| Compound | Case | Method | Remark | Coverage-induced shift of the transition-state energy from its clean-surface value, both relative to the gas phase [eV] |
|---|---|---|---|---|
| reaction Ni(dmap)2* → Ni(CH3N(CH3)CHCH(CH3)O)(dmap)* + H* on Ni/Si-terminated NiSi(111) precovered with 2.6 Si per nm² | 1.54 nm² cell, dmap: 1-dimethylamino-2-propoxide | rev-vdW-DF2 | this method missed its lab check on clean surfaces' barriers; the clean surface was searched harder than the layer; it binds differently on the clean surface | 2.91 |
| the reaction N2H4* → 2 NH2* on Rh(111) precovered with 1.3 (Cp) per nm² | 1.57 nm² cell | rev-vdW-DF2 | this method missed its lab check on clean surfaces' barriers; the clean surface's cell may differ in width | 0.21 |
| reaction ScCp2Cl* + H* → ScCpCl* + CpH* on Al/Sc-terminated Al3Sc(111) precovered with 10.3 H per nm² | in-plane cell area 2.03 nm² | rev-vdW-DF2 | this method missed its lab check on clean surfaces' barriers; only an estimate, as no saddle converged; the clean surface's cell may differ in width; the clean surface's value is doubtful; it binds differently on the clean surface | 1.48 |
| SiCl4(ads) → SiCl3(ads) + Cl(ads) on TaSi2(10-12) (Si termination, F precoverage 15.7 nm⁻²) | in-plane cell area 1.53 nm² | optB88-vdW//rev-vdW-DF2 | the same calculation in rev-vdW-DF2 missed its lab check on clean surfaces' barriers; the layer has a lower arrangement that the search missed; the barrier may be far too high, as the path may not begin at the reactant's lowest pose; the surface itself rearranges; counts from the reactant's rearranged layer; the top may be too high, as its layer is in a higher form than the reactant's; the search may have missed a lower arrangement of the layer; may include a further rebuilding of the surface; it binds differently on the clean surface | 1.53 |
| reaction RuCp2* → Ru(Cp)* + (Cp)* on Ru(10-15) precovered with 11.8 H per nm² | in-plane cell area 1.69 nm² | optB88-vdW//rev-vdW-DF2 | the same calculation in rev-vdW-DF2 missed its lab check on clean surfaces' barriers; it binds differently on the clean surface | 1.18 |
| reaction MoO2(acac)2* → MoO2(CH3C(O)CC(CH3)O)(acac)* + H* on Mo(110) precovered with 24.0 B per nm² | 1.75 nm² cell, acac: acetylacetonate | RPBE//rev-vdW-DF2 | the barrier may be too high, as the path starts above the reactants' lowest state; the search may have missed a lower arrangement of the layer; it binds differently on the clean surface | 2.85 |
| the reaction SiH(CH3)3* → Si(CH3)3* + H* on Ir(111) precovered with 1.9 hfac per nm² | 1.61 nm² cell, hfac: hexafluoroacetylacetonate | optB88-vdW//rev-vdW-DF2 | the same calculation in rev-vdW-DF2 missed its lab check on clean surfaces' barriers; the clean surface's value is doubtful; the clean surface's cell may differ in width | -0.28 |
| surface reaction SiH3Cl* → SiH3* + Cl* on silicon-terminated NiSi2(111) precovered with 7.8 CO/nm² | in-plane cell area 1.15 nm² | rev-vdW-DF2 | this method missed its lab check on clean surfaces' barriers; the layer has a lower arrangement that the search missed; the surface itself rearranges; counts from the reactant's rearranged layer; the top may be too high, as its layer is in a higher form than the reactant's; the layer is metastable; it binds differently on the clean surface | 0.52 |
| SiH4* dissociation to SiH3* + H* on the (112) face of Si-terminated tetragonal MoSi2 carrying 9.7 CO per nm² | in-plane cell area 1.24 nm² | r2SCAN+rVV10//rev-vdW-DF2 | the same calculation in rev-vdW-DF2 missed its lab check on clean surfaces' barriers; the layer has a lower arrangement that the search missed; the surface itself rearranges; may include a further rebuilding of the surface; it binds differently on the clean surface; the top lies below the separated reactants or products | 0.50 |
| the reaction IrF6* + Si* → IrF5* + SiF* on Si-terminated IrSi(011) (axes b < a < c) precovered with 7.6 Si per nm² | 1.57 nm² cell | RPBE//rev-vdW-DF2 | the surface itself rearranges; the clean surface's value is doubtful; only an estimate, as no saddle converged; it binds differently on the clean surface; the top lies below the separated reactants or products | -1.27 |
| reaction SiH* → H* + Si* on Si-terminated Mo3Si(110) precovered with 4.4 Cl per nm² | in-plane cell area 1.35 nm² | r2SCAN+rVV10//rev-vdW-DF2 | the same calculation in rev-vdW-DF2 missed its lab check on clean surfaces' barriers; the clean surface's value is doubtful | -0.07 |
| reaction TiCpCl3* → TiCpCl2* + Cl* on Al-terminated γ-TiAl(110) precovered with 7.3 CH3 per nm² | in-plane cell area 1.37 nm² | RPBE//rev-vdW-DF2 | the surface itself rearranges; counts from the reactant's rearranged layer; the clean surface's value is doubtful | 2.04 |
| dissociation of adsorbed Si3H8 into adsorbed SiH3SiHSiH3 and H on PF3-precovered Co/Si-terminated CoSi(100) (4.3 PF3/nm²) | in-plane cell area 1.17 nm² | r2SCAN+rVV10//rev-vdW-DF2 | the same calculation in rev-vdW-DF2 missed its lab check on clean surfaces' barriers; the slab's lower magnetic state isn't used; the clean surface's value is doubtful; further bonds break past the saddle | 3.55 |
| the reaction TiBr4* + H* → TiBr3* + HBr* on Al-terminated Al3Ti(110) precovered with 17.1 H per nm² | 1.4 nm² cell | rev-vdW-DF2 | this method missed its lab check on clean surfaces' barriers; the barrier may be too high, as the path starts above the reactants' lowest state; the layer rearranges into a higher form than its reference, and a lower one may exist; the search may have missed a lower arrangement of the layer; it binds differently on the clean surface; the clean surface's value is doubtful | 1.91 |
| formation of IrF5* and F* from IrF6* on the Al/Ir-terminated IrAl(110) slab with Al preadsorbed at an areal density of 3.9 nm⁻² | in-plane cell area 1.02 nm² | rev-vdW-DF2 | this method missed its lab check on clean surfaces' barriers; only an estimate, as no saddle converged; the clean surface's value is doubtful; the top lies below the separated reactants or products | -3.65 |
| reaction Cu(P(CH3)3)(acac)* → Cu(acac)* + P(CH3)3* on Al-terminated θ-CuAl2(001) precovered with 5.5 CH3 per nm² | 1.83 nm² cell, acac: acetylacetonate | optB88-vdW//rev-vdW-DF2 | the same calculation in rev-vdW-DF2 missed its lab check on clean surfaces' barriers; the saddle has no imaginary mode on a rigid slab; the surface itself rearranges; the layer rearranges into a higher form than its reference, and a lower one may exist; the clean surface was searched harder than the layer; the clean surface's value is doubtful; further bonds break past the saddle | 1.77 |
| AlCl3F* → AlCl3* + F* on Al-terminated Al3Ta(110) with 8.6 F nm⁻² preadsorbed | in-plane cell area 1.4 nm² | rev-vdW-DF2 | this method missed its lab check on clean surfaces' barriers; the surface itself rearranges; only an estimate, as no saddle converged; it binds differently on the clean surface | 2.05 |
| HCl* decomposition into Cl* and H* on the Si-terminated (10-12) surface of NbSi2 precovered with 13.7 F atoms per nm² | in-plane cell area 1.53 nm² | RPBE//rev-vdW-DF2 | the surface itself rearranges; the layer rearranges into a higher form than its reference, and a lower one may exist; may include a further rebuilding of the surface; the clean surface was searched harder than the layer; the clean surface's value is doubtful | 0.56 |
| reaction Rh(CH2CHCH2)(CO)2* → Rh(CH2CHCH2)(CO)* + CO* on Si-terminated MnP-type RhSi(011) (axes b < a < c) precovered with 7.6 Cl per nm² | in-plane cell area 1.58 nm² | RPBE//rev-vdW-DF2 | the layer rearranges into a higher form than its reference, and a lower one may exist; the clean surface's value is doubtful; the top lies below the separated reactants or products | 2.59 |